amorphous Si$_3$N$_4$ surface with 4.3 NH$_2$ nm⁻² and 4.3 NH nm⁻², (cyclopentadienyl)tris(dimethylamido)hafnium adsorbed on a full inhibitor layer of butyltrihydroxysilane (bound by Si(nBu)(OH)3 + NH2* → SiC4H11O3* + NH3; 3.4 per nm²), 10 Pa gas pressure, 1.16 nm² cell / transition-state theory on HSE06-D3(BJ)//r2SCAN+rVV10 (remark: not checked against measurements; one patch of a glass that a learned potential made; the slab has a lower form; with estimated vibrations) / log10 of the equilibrium fractional coverage of the molecular (non-dissociated) precursor state at 250 °C, ignoring its reactions -9.4
a-SiO$_2$ slab with 4.1 surface OH per nm², phenylphosphonic acid adsorbed, 10 Pa gas pressure, 1.45 nm² cell / transition-state theory on optB88-vdW//r2SCAN+rVV10 (remark: not checked against measurements; one patch of a glass that a learned potential made; the slab has a lower form) / log10 of the equilibrium fractional coverage of the molecular (non-dissociated) precursor state at 250 °C, ignoring its reactions 0.0
hydroxylated monoclinic ZrO$_2$($\bar{1}$11) facet bearing 4.5 bridging OH groups per square nanometer, tetrakis(tert-butoxo)hafnium adsorbed, 10 Pa gas pressure, 1.33 nm² cell / transition-state theory on r2SCAN+rVV10 (remark: not checked against measurements; includes a rearrangement of the surface) / log10 of the equilibrium fractional coverage of the molecular (non-dissociated) precursor state at 250 °C, ignoring its reactions 0.0
a-Al$_2$O$_3$ slab with 7.2 surface OH per nm², MoO2Cl2 adsorbed on a full inhibitor layer of hexamethyldisilazane (bound by SiMe3(NHSiMe3) + H* → SiC3H9* + SiC3H11N; 2.7 per nm²), 10 Pa gas pressure, 1.11 nm² cell / transition-state theory on HSE06-D3(BJ)//r2SCAN+rVV10 (remark: not checked against measurements; one patch of a glass that a learned potential made; the slab has a lower form; with estimated vibrations) / log10 of the equilibrium fractional coverage of the molecular (non-dissociated) precursor state at 400 °C, ignoring its reactions -9.1
a-TiO$_2$ slab with 4.1 surface OH per nm², H2O adsorbed on a full inhibitor layer of butanethiol (bound by BuSH + OH* → C4H9S* + H2O; 2.7 per nm²), 10 Pa gas pressure, 1.46 nm² cell / transition-state theory on r2SCAN+rVV10 (remark: this method missed its lab check on layers' densities and losses; one patch of a glass that a learned potential made) / log10 of the equilibrium fractional coverage of the molecular (non-dissociated) precursor state at 250 °C, ignoring its reactions -3.8
Si(100)-(2×1), with one H on each dimer atom, tricarbonyl(1,3-cyclohexadiene)ruthenium adsorbed, 1.18 nm² cell, gas at 10 Pa / transition-state theory on r2SCAN+rVV10 (remark: not checked against measurements) / log10 of the equilibrium fractional coverage of the molecular (non-dissociated) precursor state at 250 °C, ignoring its reactions -10.0
pristine Ru(0001), bis(cyclopentadienyl)ruthenium adsorbed on a full inhibitor layer of 3-hexyne (bound by hexyne → C6H9* + ½ H2; 3.2 per nm²), less one molecule per cell,, 10 Pa gas pressure, 1.57 nm² cell / transition-state theory on r2SCAN+rVV10 (remark: not checked against measurements; with estimated vibrations) / log10 of the equilibrium fractional coverage of the molecular (non-dissociated) precursor state at 250 °C, ignoring its reactions -7.5
pristine W(110), HfCl4 adsorbed on a full inhibitor layer of iodoethane (bound by EtI → C2H4* + I* + ½ H2; 2.7 per nm²), less one molecule per cell,, 10 Pa gas pressure, 1.48 nm² cell / transition-state theory on r2SCAN+rVV10 (remark: not checked against measurements; the inhibitors move aside, over an unknown barrier; the reference layer relaxed to a lower form; with estimated vibrations) / log10 of the equilibrium fractional coverage of the molecular (non-dissociated) precursor state at 250 °C, ignoring its reactions 0.0
amorphous HfO2 with 6.7 OH per nm², trichloro(cyclopentadienyl)hafnium adsorbed on a full inhibitor layer of bis(dimethylamino)dimethylsilane (bound by SiMe2(NMe2)2 + H* → SiC4H12N* + C2H7N; 1.7 per nm²), less one molecule per cell,, 1.19 nm² cell, gas at 10 Pa / transition-state theory on ωB97M-V//r2SCAN+rVV10 (remark: not checked against measurements; one patch of a glass that a learned potential made; with estimated vibrations) / log10 of the equilibrium fractional coverage of the molecular (non-dissociated) precursor state at 250 °C, ignoring its reactions -2.7
pristine Cu(111), isopropoxodimethylaluminium adsorbed on a full inhibitor layer of butanethiol (bound by BuSH → C4H9S* + ½ H2; 6.1 per nm²), less one molecule per cell,, 10 Pa gas pressure, 1.48 nm² cell / transition-state theory on rev-vdW-DF2//r2SCAN+rVV10 (remark: not checked against measurements; the inhibitors move aside, over an unknown barrier; with estimated vibrations) / log10 of the equilibrium fractional coverage of the molecular (non-dissociated) precursor state at 250 °C, ignoring its reactions -8.8
Cu$_2$O(100) with 5.6 bridging OH/nm² (model of native copper oxide), HfCl4 adsorbed on a full inhibitor layer of butanethiol (bound by BuSH + OH* → C4H9S* + H2O; 5.6 per nm²), less one molecule per cell,, 10 Pa gas pressure, 1.43 nm² cell / transition-state theory on optB88-vdW//r2SCAN+rVV10 (remark: not checked against measurements; with estimated vibrations) / log10 of the equilibrium fractional coverage of the molecular (non-dissociated) precursor state at 250 °C, ignoring its reactions -8.1
a-MoO$_3$ surface (4.1 OH nm⁻²) representing the native oxide of molybdenum, dichlorobis(cyclopentadienyl)hafnium adsorbed, 10 Pa gas pressure, 1.46 nm² cell / transition-state theory on optB88-vdW//r2SCAN+rVV10 (remark: not checked against measurements; one patch of a glass that a learned potential made) / log10 of the equilibrium fractional coverage of the molecular (non-dissociated) precursor state at 250 °C, ignoring its reactions -4.0
wurtzite CoO(0001) with 5.7 bridging OH per nm² (a model of cobalt's native oxide), Mo(CO)6 adsorbed, 1.40 nm² cell, gas at 10 Pa / transition-state theory on optB88-vdW//r2SCAN+rVV10 (remark: not checked against measurements; this method nearly closes the oxide's gap) / log10 of the equilibrium fractional coverage of the molecular (non-dissociated) precursor state at 250 °C, ignoring its reactions -7.7
pristine Mo(110), TaCl5 adsorbed on a full inhibitor layer of (dimethylamino)trimethylsilane (bound by SiMe3(NMe2) → SiC5H14N* + ½ H2; 2.0 per nm²), 10 Pa gas pressure, 1.54 nm² cell / transition-state theory on r2SCAN+rVV10 (remark: not checked against measurements; with estimated vibrations) / log10 of the equilibrium fractional coverage of the molecular (non-dissociated) precursor state at 400 °C, ignoring its reactions -6.1
a-Ta$_2$O$_5$ slab with 4.7 surface OH per nm², tricarbonyl(trimethylenemethane)ruthenium adsorbed on a full inhibitor layer of (dimethylamino)trimethylsilane (bound by SiMe3(NMe2) + H* → SiC3H9* + C2H7N; 3.9 per nm²), 10 Pa gas pressure, 1.27 nm² cell / transition-state theory on r2SCAN+rVV10 (remark: not checked against measurements; one patch of a glass that a learned potential made; the slab has a lower form; with estimated vibrations) / log10 of the equilibrium fractional coverage of the molecular (non-dissociated) precursor state at 250 °C, ignoring its reactions -9.3
AlN(0001) with 75% of the surface Al atoms bearing NH$_2$ and 25% bearing NH$_3$, methoxo(methyl)bis(methylcyclopentadienyl)hafnium adsorbed, 10 Pa gas pressure, 1.00 nm² cell / transition-state theory on HSE06-D3(BJ)//r2SCAN+rVV10 (remark: not checked against measurements; the polar slab has an unscreened field) / log10 of the equilibrium fractional coverage of the molecular (non-dissociated) precursor state at 250 °C, ignoring its reactions -6.3
bare TiN(100), bis(cyclopentadienyl)ruthenium adsorbed on a full inhibitor layer of bis(dimethylamino)dimethylsilane (bound by SiMe2(NMe2)2 → SiC4H12N* + C2H6N*; 1.1 per nm²), less one molecule per cell,, 1.78 nm² cell, gas at 10 Pa / transition-state theory on rev-vdW-DF2//r2SCAN+rVV10 (remark: not checked against measurements; with estimated vibrations) / log10 of the equilibrium fractional coverage of the molecular (non-dissociated) precursor state at 250 °C, ignoring its reactions -6.5